rev-vdW-DF2//r2SCAN+rVV10 gives the reaction O-[C6H12BO2]* + MoO2Cl2 → O-MoOCl2(O[C6H12BO2])* at a full inhibitor layer of pinacolborane (bound by HBpin + H* → BC6H12O2* + H2; 2.8 per nm²), less one molecule per cell, on amorphous SiO<sub>2</sub> with 4.1 OH/nm² (lateral cell area: 1.45 nm²) (remark: not checked against measurements; one patch of a glass that a learned potential made; the slab has a lower form) an apparent activation energy relative to the separated reactants of 0.99 eV, a transition-state energy relative to the adsorbed state of 1.50 eV and an adsorbed-product state energy with respect to the isolated reactants of -0.03 eV. RPBE//r2SCAN+rVV10 predicts that the reaction O-H* + Si2Cl6 → O-Si(SiCl3)Cl2* + HCl (first ligand exchange; SiCl3 = trichlorosilyl) on α-phase Al<sub>2</sub>O<sub>3</sub>(0001) surface after hydroxylation, with an areal density of bridging OH of 15.3 nm⁻² (1.37 nm² slab cell) (remark: r2SCAN+rVV10 missed its lab check on barriers) has a TS energy vs. separated reactants of 1.32 eV. rev-vdW-DF2//r2SCAN+rVV10 gives the reaction Hf(NMe2)4 → Hf(NMe2)3* + NMe2* (Hf(NMe2)4 = tetrakis(dimethylamido)hafnium) at a full inhibitor layer of benzotriazole (bound by benzotriazole → C6H4N3* + ½ H2; 4.7 per nm²), less one molecule per cell, on bare Cu(111) surface (lateral cell area: 1.48 nm²) (remark: not checked against measurements; from a constrained structure, not a true saddle; the inhibitors move aside, over an unknown barrier) an apparent activation energy relative to the separated reactants of 2.47 eV and a transition-state energy relative to the adsorbed state of 3.00 eV. r2SCAN+rVV10 gives the reaction [C6H6N]* + Hf(MeCp)2Me(OMe) → Me* + [C6H6N]Hf(MeCp)2(OMe) (Hf(MeCp)2Me(OMe) = methoxo(methyl)bis(methylcyclopentadienyl)hafnium) at a full inhibitor layer of aniline (bound by aniline + OH* → C6H6N* + H2O; 4.2 per nm²) on amorphous HfO2 with 6.7 OH per nm² (1.19 nm² cell) (remark: not checked against measurements; a higher saddle may lie on the way; from a constrained structure, not a true saddle; one patch of a glass that a learned potential made) an apparent activation energy relative to the separated reactants of 1.79 eV and a transition-state energy relative to the adsorbed state of 2.60 eV. HSE06-D3(BJ)//r2SCAN+rVV10 predicts that the reaction HfI4 → HfI3* + I* on amorphous Si3N4 with 4.3 NH2 and 4.3 NH per nm² (1.16 nm² cell) (remark: r2SCAN+rVV10 missed its lab check on barriers; its edge-sharing tetrahedra may be unusually reactive; one patch of a glass that a learned potential made; the saddle may be that of another motion; the slab has a lower form) has an apparent activation energy relative to the separated reactants of -0.97 eV. PBE0-D3(BJ) on r2SCAN+rVV10 geometries gives the reaction Si-N + H2O → Si-OH + H-N of one molecule with one Si-N bond in non-crystalline SiCN hydrogenated to 39 at.% H (cell formula Si<sub>36</sub>N<sub>22</sub>C<sub>28</sub>H<sub>54</sub>) (average of 3 typical bonds) (remark: barely checked against measurements; the glass is a bond-switching model; probably about 0.2 eV too low, to judge by coupled cluster on molecules; at some sites the attacked bond doesn't fully break) an energy of the transition state with respect to the separated reactants (free molecule and glass) of 1.65 eV and an activation barrier ΔE‡ referenced to the molecule's most stable precursor state at the bond of 1.99 eV. r2SCAN on r2SCAN+rVV10 geometries predicts that the reaction Hf-O + H2O → Hf-OH + H-O of one molecule with one Hf-O bond in amorphous Hf<sub>2</sub>Si<sub>2</sub>O<sub>5</sub>N<sub>2</sub> network (minimum encountered when sampling such bonds) (remark: barely checked against measurements; a learned potential made the glass; probably about 0.2 eV too low, to judge by coupled cluster on molecules; the search is unsure in glasses with a metal; the attacked bond doesn't fully break) has an energy of the transition state with respect to the separated reactants (free molecule and glass) of -0.76 eV. rev-vdW-DF2//r2SCAN+rVV10 gives the reaction Ru(dmbd)(CO)3 → Ru(dmbd)(CO)2* + CO* (Ru(dmbd)(CO)3 = tricarbonyl(2,3-dimethylbutadiene)ruthenium) at a full inhibitor layer of 3-hexyne (bound by hexyne → C6H9* + ½ H2; 3.2 per nm²) on bare Ru(0001) surface (lateral cell area: 1.57 nm²) (remark: not checked against measurements) an apparent activation energy relative to the separated reactants of 1.59 eV, a transition-state energy relative to the adsorbed state of 1.97 eV and an adsorbed-product state energy with respect to the isolated reactants of -0.37 eV. optB88-vdW//r2SCAN+rVV10 gives the reaction Ru(tmm)(CO)3 → Ru(tmm)(CO)2* + CO (Ru(tmm)(CO)3 = tricarbonyl(trimethylenemethane)ruthenium) at a full inhibitor layer of (dimethylamino)trimethylsilane (bound by SiMe3(NMe2) + H* → SiC3H9* + C2H7N; 2.7 per nm²), less one molecule per cell, on amorphous WO<sub>3</sub>, OH coverage 4.1 nm⁻² (native WOx model) (lateral cell area: 1.46 nm²) (remark: not checked against measurements; an unconfirmed saddle; one patch of a glass that a learned potential made) an apparent activation energy relative to the separated reactants of 0.70 eV, a transition-state energy relative to the adsorbed state of 1.64 eV and a shift of the transition-state energy by the inhibitor, inhibited less uninhibited surface, each at its best site of -0.04 eV. ωB97M-V//r2SCAN+rVV10 predicts that the reaction O-H* + HfCl4 → O-HfCl3* + HCl at a full inhibitor layer of butanal (bound by butanal + H* → C4H9O*; 3.0 per nm²) on hydroxylated monoclinic ZrO2(-111), with 4.5 bridging OH per nm² (1.33 nm² cell) (remark: not checked against measurements; a lower path may exist; from a constrained structure, not a true saddle; the top may be a constrained point on the way into the layer) has an apparent activation energy relative to the separated reactants of -0.21 eV and a shift of the transition-state energy by the inhibitor, inhibited less uninhibited surface, each at its best site of 2.20 eV. optB88-vdW//r2SCAN+rVV10 predicts that the reaction [C5H7O2]* + RuCp2 → C5H5* + [C5H7O2]Ru(C5H5)* (RuCp2 = bis(cyclopentadienyl)ruthenium) at a full inhibitor layer of acetylacetone (enol) (bound by Hacac → C5H7O2* + ½ H2; 3.4 per nm²), less one molecule per cell, on pristine (100) surface of TiN (lateral cell area: 1.78 nm²) (remark: not checked against measurements; from a constrained structure, not a true saddle) has an apparent activation energy relative to the separated reactants of 4.33 eV and a transition-state energy relative to the adsorbed state of 5.02 eV. rev-vdW-DF2//r2SCAN+rVV10 predicts that the reaction HfCp(NMe2)3 → C11H22HfN3* + H* (by C-H scission; HfCp(NMe2)3 = (cyclopentadienyl)tris(dimethylamido)hafnium) at a full inhibitor layer of CF3COOH (bound by CF3COOH → C2OF3* + O* + ½ H2; 3.4 per nm²) on bare W(110) surface (lateral cell area: 1.48 nm²) (remark: not checked against measurements) has an apparent activation energy relative to the separated reactants of -1.18 eV and a shift of the transition-state energy by the inhibitor, inhibited less uninhibited surface, each at its best site of 1.49 eV. r2SCAN+rVV10 predicts that the reaction Si-O + H2 → Si-H + H-O of one molecule with one Si-O bond in organosilicate glass (SiCOH) with one methyl group to three Si (modelled as Si30C10O55H30) (at one 1.63 Å bond picked for a low transition state, with the attacked Si bonded to 4 O, and the leaving O to 2 Si at an angle of 126° to the bond) (remark: barely checked against measurements; the glass is a bond-switching model; probably about 0.2 eV too low, to judge by coupled cluster on molecules) has an energy of the transition state with respect to the separated reactants (free molecule and glass) of 2.16 eV and an activation barrier ΔE‡ referenced to the molecule's most stable precursor state at the bond of 2.26 eV. PBE0-D3(BJ) on r2SCAN+rVV10 geometries predicts that the reaction Si-C + H2 → Si-H + H-C of one molecule with one Si-C bond in a-SiBCN (8 at.% H, Si<sub>28</sub>B<sub>24</sub>N<sub>54</sub>C<sub>8</sub>H<sub>10</sub> supercell) (single typical site: bond length 1.9 Å, Si under attack with 2 N and 2 C neighbors, departing C with 2 B and 2 Si neighbors and angles to the bond of 95°, 115° and 130°) (remark: barely checked against measurements; the glass is a bond-switching model; other bonds change too; this glass's gap and easiest reactions may be those of defects; probably about 0.2 eV too low, to judge by coupled cluster on molecules) has an energy of the transition state with respect to the separated reactants (free molecule and glass) of 2.83 eV and an activation barrier ΔE‡ referenced to the molecule's most stable precursor state at the bond of 0.91 eV. PBE0-D3(BJ) on r2SCAN+rVV10 geometries gives the reaction Si-N + HF → Si-F + H-N of one molecule with one Si-N bond in Si<sub>44</sub>N<sub>62</sub>H<sub>26</sub> model of a-SiN:H with 20% hydrogen content (average of 3 typical bonds) (remark: barely checked against measurements; the glass is a bond-switching model; probably about 0.2 eV too low, to judge by coupled cluster on molecules; many such bonds gave no path; at some sites the attacked bond doesn't fully break; at some sites a higher saddle may lie on the way) an energy of the transition state with respect to the separated reactants (free molecule and glass) of 0.85 eV and an activation barrier ΔE‡ referenced to the molecule's most stable precursor state at the bond of 1.03 eV. rev-vdW-DF2 on r2SCAN+rVV10 geometries gives the reaction Si-O + HF → Si-F + H-O of one molecule with one Si-O bond in Si<sub>22</sub>C<sub>22</sub>O<sub>33</sub>H<sub>66</sub> model of organosilicate glass (SiCOH) with a methyl-to-silicon ratio of 1 (cleavage of one 1.63 Å bond chosen for a low-lying product, between an attacked Si bonded to 3 O and 1 C and a leaving O bridging 2 Si at an angle of 135°) (remark: barely checked against measurements; the glass is a bond-switching model; probably about 0.2 eV too low, to judge by coupled cluster on molecules) an energy of the transition state with respect to the separated reactants (free molecule and glass) of 0.69 eV and an activation barrier ΔE‡ referenced to the molecule's most stable precursor state at the bond of 0.78 eV. rev-vdW-DF2//r2SCAN+rVV10 predicts that the etch step I(g) → I (on the site's own Ge), with the surface's Ge-I parted (the first reaction of I• near the Ge-Si back bond of (*Si)GeI3) on Si(111) capped by a monolayer of H, one on each topmost Si (lateral cell area of 1.15 nm²) (remark: r2SCAN+rVV10 missed its lab check on barriers; a barrierless path may exist; another bond may react more easily; semilocal DFT tends to lower or remove radicals' barriers; without the halogen atom's spin-orbit coupling) has an E<sub>TS</sub> relative to the separated reactants of -0.02 eV. optB88-vdW//r2SCAN+rVV10 gives the reaction Ru(tmm)(CO)3 → Ru(tmm)(CO)3* (between the inhibitors; Ru(tmm)(CO)3 = tricarbonyl(trimethylenemethane)ruthenium) at a full inhibitor layer of (dimethylamino)trimethylsilane (bound by SiMe3(NMe2) → SiC5H14N* + ½ H2; 2.0 per nm²) on bare Mo(110) surface (lateral cell area: 1.54 nm²) (remark: not checked against measurements; the inhibitors move aside, over an unknown barrier; the top may be a constrained point on the way into the layer) an apparent activation energy relative to the separated reactants of 0.28 eV. rev-vdW-DF2//r2SCAN+rVV10 gives the reaction aniline → NHPh* + H* (by N-H scission) on hexagonal-phase La<sub>2</sub>O<sub>3</sub>(0001) hydroxylated to 10.0 OH groups/nm² (lateral cell area: 1.20 nm²) (remark: r2SCAN+rVV10 missed its lab check on barriers; the slab has a lower form; the surface has many forms, and lower ones may exist) an apparent activation energy relative to the separated reactants of -0.57 eV. rev-vdW-DF2 on r2SCAN+rVV10 geometries gives the reaction Si-CH3 + H2O → Si-OH + CH4 of one molecule with one Si-CH3 bond in amorphous SiC:H with a hydrogen content of 42 at.% (simulation cell Si<sub>40</sub>C<sub>44</sub>H<sub>60</sub>) (minimum encountered when sampling such bonds) (remark: barely checked against measurements; the glass is a bond-switching model; probably about 0.2 eV too low, to judge by coupled cluster on molecules) an energy of the transition state with respect to the separated reactants (free molecule and glass) of 1.54 eV. r2SCAN+rVV10 predicts that the reaction SiH2(g) → SiH2* (addition to dangling bonds; the Si atom bridges the two sites) at two neighbouring atoms of a step's edge (bare Si and bare Si) on 4H-polytype SiC, (000-1) surface with bilayer steps, remaining dangling bonds terminated by H (2.62 nm² slab cell) (remark: this method missed its lab check on barriers; a spin crossing wasn't calculated; a structure isn't fully relaxed; its electronic state is in doubt; the saddle may be that of another motion) has a TS energy vs. separated reactants of -2.75 eV. optB88-vdW//r2SCAN+rVV10 gives the reaction [C5H6N]* + Ru(tmm)(CO)3 → [C5H6N]Ru(tmm)(CO)2* + CO (Ru(tmm)(CO)3 = tricarbonyl(trimethylenemethane)ruthenium) at a full inhibitor layer of pyridine (bound by pyridine + H* → C5H6N*; 1.4 per nm²), less one molecule per cell, on amorphous TiO2 with 4.1 OH per nm² (1.46 nm² cell) (remark: not checked against measurements; an unconfirmed saddle; one patch of a glass that a learned potential made) an apparent activation energy relative to the separated reactants of 1.21 eV and a transition-state energy relative to the adsorbed state of 2.02 eV. rev-vdW-DF2//r2SCAN+rVV10 gives the reaction MoCl5 → MoCl5* (between the inhibitors) at a full inhibitor layer of aniline (bound by aniline + OH* → C6H6N* + H2O; 3.6 per nm²) on OH-terminated wz-CoO(0001), 5.7 bridge-bonded OH per nm², a model for cobalt's native oxide (lateral cell area: 1.40 nm²) (remark: not checked against measurements; its electronic state is in doubt; the top may be a constrained point on the way into the layer; this method nearly closes the oxide's gap) an apparent activation energy relative to the separated reactants of -0.99 eV. rev-vdW-DF2 on r2SCAN+rVV10 geometries predicts that the reaction Si-O + NH3 → Si-NH2 + H-O of one molecule with one Si-O bond in PSG with a 1:8 P:Si atomic ratio (modeled as Si<sub>32</sub>P<sub>4</sub>O<sub>74</sub>) (at one 1.63 Å bond picked for a low transition state and for a low product, with the attacked Si bonded to 4 O, and the leaving O to 1 P and 1 Si at an angle of 155° to the bond) (remark: barely checked against measurements; the glass is a bond-switching model; probably about 0.2 eV too low, to judge by coupled cluster on molecules; a higher saddle may lie on the way) has an energy of the transition state with respect to the separated reactants (free molecule and glass) of 0.43 eV and an activation barrier ΔE‡ referenced to the molecule's most stable precursor state at the bond of 1.09 eV.